First-principles data

According to PBEsol, Sr2CuTiO5 (P4/mmm) has a bandwidth W of the frontier d band of 1.24 eV, a t_max (frontier d bands) of 0.134 eV, a dimensionality of the strong-hopping network of 2 and a spread of the on-site energies of the frontier d orbitals of 0.00 eV.